First-principles data

- MgZn2SeTe2 (space group P3m1): TPSSh computed energy gap 1.37 eV
- Ti₃Al₇ (space group C2/m): WC computed energy gap 0.00 eV
- TaAlN (space group P4/nmm): DFT (r2SCAN) computed energy gap 0.00 eV
- L1₁-ordered PtCu: hybrid DFT (HSE06) computed energy gap 0.00 eV
- La₂Co₂ZnCd (space group P-3m1): PBEsol+DMFT computed energy gap 0.00 eV
- BaLuCuCoO₅ (space group P4mm): hybrid DFT (HSE06) (remark: doubtful: the run may have ended in a false, metastable or unconverged electronic or spin state) computed energy gap 0.00 eV
- CoCrCl₆ (space group R-3): HSE03 computed energy gap 0.00 eV
- SnS₂ (tin(IV) sulfide) (space group Fd-3m), [001], [110] shear strain component = +3.6%: DFT (r2SCAN) computed energy gap 1.41 eV; vs experimental value: unstrained SnS2 (CdI2 type, P-3m1): band gap = 2.21 eV (single crystal, 300 K, indirect, allowed transitions, optical absorption)
- Mo₆Pt₇ (space group R-3m), at the lattice parameters of Ta₆Pt₇: HISS computed energy gap 0.00 eV
- PdIr₃GeSi₃ (space group R3): r²SCAN-L computed energy gap 0.00 eV
- BaSn₂ (space group P6/mmm): WC computed energy gap 0.00 eV
- Te (tellurium) (space group Pm-3m): vdW-DF3-opt2 computed energy gap 0.00 eV; vs experimental value: Te (P3121): band gap = 0.33 eV